DFT results

With r2SCAN, we obtain for a 2D slab of GaIn5Te6 (remark: doubtful: the cell and its end members may not have kept one structure) a mixing enthalpy ΔH_mix with respect to GaTe and InTe in the same 2D structure of 6.607 meV atom⁻¹.
With PET-OMat-S+D3(BJ) (machine-learned potential), we obtain for a 2D slab of Ga2InTe3 (remark: doubtful: the cell and its end members may not have kept one structure) a mixing enthalpy ΔH_mix with respect to GaTe and InTe in the same 2D structure of 5.803 meV atom⁻¹.
With HSE03, we obtain for a 2D slab of ordered In0.5Ga0.5Te (remark: doubtful: it includes the strain energy of another functional's geometry) a mixing enthalpy ΔH_mix with respect to GaTe and InTe in the same 2D structure of 9.335 meV atom⁻¹.